DFT results

Compound; Space group; System; Theory; Remark; Result; experimental value
AsLa2Si; No. 63; -; r²SCAN+rVV10; -; "volumetric mass density 5.64 g/cc; E_compound − E_competing phases 36 meV per atom; cohesive energy (E_coh) 5.37 eV atom⁻¹; total DOS at the Fermi energy 0.45 per eV per atom"; -
C3Mo2Ti2; No. 12; spin-orbit: if heavy; linear response in r²SCAN; -; electron-phonon coupling constant λ 0.35; -
Al2GeSe; No. 26; -; r²SCAN+rVV10; -; "volumetric mass density 3.63 g/cc; E_compound − E_competing phases 32 meV per atom; cohesive energy (E_coh) 3.97 eV atom⁻¹"; -
Al3Ge2ReRu2; No. 118; -; Meep, on r²SCAN; -; "contrast for dense lines and spaces on the mask 93.5 %; mask-induced best-focus difference between two pitches 5.3 nm"; -
HfKN3ORbTa; No. 61; -; DFT (r2SCAN); -; net spin moment 0.00 μB/atom; -
Sc2MgIr2Sb2; R-3m; (01-15) surface; DFT (r2SCAN); -; workfunction 4.10 eV; -
CuO2Rb; No. 63; -; r²SCAN+U; -; "volumetric mass density 3.87 g/cc; E_compound − E_competing phases -32 meV per atom"; -
LuYPt6; Fm-3m; -; r²SCAN, with independent particles; -; "extinction coefficient k of the film at 193 nm 2.10; film RI at 193 nm 1.32"; -
Ca2Li3N2; No. 166; -; DFT (r2SCAN); -; formation energy from the elements -0.58 eV atom⁻¹; -
Ta2Si2P5; R3m; -; r²SCAN+rVV10; -; net spin moment 0.00 μB/atom; -
Ca9Pd; No. 63; -; DFT (r2SCAN); -; formation energy from the elements -0.16 eV atom⁻¹; -
As4Bi4O11S; No. 7; -; r²SCAN+D4; -; "lowest optical phonon frequency ω_opt(Γ) 21 cm-1; highest phonon frequency at Γ with the non-analytical term correction 756 cm-1; cross-plane static permittivity ε_s 23.85"; -
Nb2FeCo3Sb3; Imm2; -; DFT (r2SCAN); -; V/N 17.1 Å³ per atom; -
BaSn2F6·H2O; No. 2; -; DD-r²SCANH with spin-orbit coupling; -; DD-r²SCANH E_g(min. direct) − E_g(fundamental) 0.00 eV; -
wurtsalt N2ZnZr(01-13) surface; No. 156; -; DFT (r2SCAN); may be polar; γ_surf 1.64 J/m²; -
AuHfLi2Pt2; No. 123; temperature: 300; self-consistent phonons (a learned potential corrected by r²SCAN, on DFT's structure as the potential relaxed it when warm); -; "static ω_min in the supercell (SCPH, r2SCAN-corrected ML potential, T = 300 K) 24 cm-1; lowest static phonon frequency among unit-cell-doubling modes at 300 K from SCPH using an r²SCAN-corrected interatomic potential 24 cm-1; static frequency of the lowest Γ-point optical phonon at 300 K from SCPH with an r2SCAN-corrected potential 61 cm-1; anharmonicity score σ^A with quantum zero-point fluctuations at 300 K from SCPH using an r2SCAN-corrected machine-learned potential 0.22; volume at 300 K from SCPH with an r2SCAN-corrected machine-learned potential 15.80 Å³ per atom; vibrational free energy at 300 K from SCPH with an r2SCAN-corrected potential -27.0 meV per atom"; -
chalcopyrite MgP2Si; -; -; hybrid DFT (HSE06); -; theoretical energy band gap 1.96 eV; band gap 2.03 eV (chalcopyrite, 298 K, pseudodirect, E perpendicular to c, photoconductivity)
ScTeS; Immm; -; DFT (r2SCAN); -; V/N 23.6 Å³ per atom; -
BeSiY; No. 194; -; DFT (PBEsol); -; formation energy from the elements -0.71 eV atom⁻¹; -
Ca2InTl(110) surface; No. 225; -; DFT (r2SCAN); -; workfunction 3.24 eV; -
As2OsP2; No. 14; -; DFT (r2SCAN); -; "rigidity modulus 106 GPa; Young's modulus 259 GPa"; -
BiHf; No. 62; -; DFT (r2SCAN); the magnetic order is undecided; "largest atomic magnetic moment 0.10 μ_B; saturation magnetic polarisation J_s 0.04 T; Fermi-level spin polarization magnitude 7 %; energy by which FM order is favored over the best competing order 1 meV per magnetic atom"; -
CoGa(BO3)2; R-3; -; r²SCAN+U; -; theoretical energy band gap 2.83 eV; -
GeSiB2As4O13; P1; -; hybrid DFT (HSE06); -; static k value 4.2; -